DFT results

harmonic transition-state theory on optB88-vdW//rev-vdW-DF2 predicts that the reaction Ru(C6H6)(chd)* → Ru(cyclo[CCHCHCHCHCH])(chd)* + H* on Ru(0001) precovered with 2.5 CN per nm² (1.59 nm² cell, chd: 1,3-cyclohexadiene) (remark: the same calculation in rev-vdW-DF2 missed its lab check on clean surfaces' barriers; any barrier to entering the layer is left out) has a base-10 logarithm of the reaction probability per incident gas molecule at 300 °C, if not blocked by the layer of 0.0. harmonic transition-state theory on optB88-vdW//rev-vdW-DF2 predicts that the elementary step N2* → 2N* on Mo(110) with a F precoverage of 10.7 × 10¹⁴ atoms/cm² (lateral cell area: 1.12 nm²) (remark: the same calculation in rev-vdW-DF2 missed its lab check on clean surfaces' barriers; the layer has a lower arrangement that the search missed; the layer rearranges into a higher form than its reference, and a lower one may exist; any barrier to entering the layer is left out) has a base-10 logarithm of the reaction probability per incident gas molecule at 300 °C, if not blocked by the layer of -2.1. harmonic transition-state theory on r²SCAN+rVV10//rev-vdW-DF2 predicts that the surface reaction C2H4_ads → CH2CH_ads + H_ads on Rh(111) with 4.0 × 10¹⁴ cm⁻² of preadsorbed CH (lateral cell area: 1.01 nm²) (remark: the same calculation in rev-vdW-DF2 missed its lab check on clean surfaces' barriers; any barrier to entering the layer is left out; the slab's lower magnetic state isn't used) has a base-10 logarithm of the reaction probability per incident gas molecule at 300 °C, if not blocked by the layer of 0.0.